Computed values

| formula | space group | case | theory | remark | E_surf [J m⁻²] |
|---|---|---|---|---|---|
| ScCo6Ge6 | P6/mmm | (10-11) surface, 3.8 Å film | DFT-HSE06 | doubtful: it includes the strain energy of another functional's geometry | 1.75 |